Computed values

outward migration of fluorine at the Ni/Si-terminated (010) surface of NiSi, axes b < a < c, the most weakly bound atom of an adsorbed layer of 5.2 F atoms/nm² (3 per cell), with the others left on the surface, from its most stable site up to 2.15 Å deep to that on the surface / rev-vdW-DF2 (remark: not checked against measurements; a host atom moved far off its site; metastable, as a structure with a displaced host atom lies lower; the saddle leads to a state with a displaced host atom; not the effective barrier, as the route passes a lower minimum that would trap the atom) / transition-state energy relative to the initial state, excluding zero-point energy: 0.09 eV